When dissolved Bi in ZrN [Fm-3m] (rich limits set by the pure elements or spontaneous vacancies, ignoring other compounds) is calculated with RPBE on r2SCAN geometries (remark: the same calculation in r2SCAN missed its lab check), the equilibrium activation energy for diffusion by the Zr vacancy mechanism, relative to its most stable site (Zr-rich limit) is 5.62 eV, the activation energy for N-vacancy-mediated diffusion at equilibrium under Zr-rich conditions, referenced to the most stable site is 3.77 eV, the activation energy for Zr-vacancy-mediated diffusion at equilibrium under N-rich conditions, referenced to the most stable site is 3.65 eV and the equilibrium activation energy for diffusion by the N vacancy mechanism, relative to its most stable site (N-rich limit) is 9.68 eV.
When dissolved Y in ZrSi2 [Cmcm] (rich limits set by the pure elements or spontaneous vacancies, ignoring other compounds) is calculated with RPBE on r2SCAN geometries (remark: the same calculation in r2SCAN missed its lab check), the equilibrium activation energy for diffusion by the Zr vacancy mechanism, relative to its most stable site (Zr-rich limit) is 7.83 eV and the activation energy for Zr-vacancy-mediated diffusion at equilibrium under Si-rich conditions, referenced to the most stable site is 6.17 eV.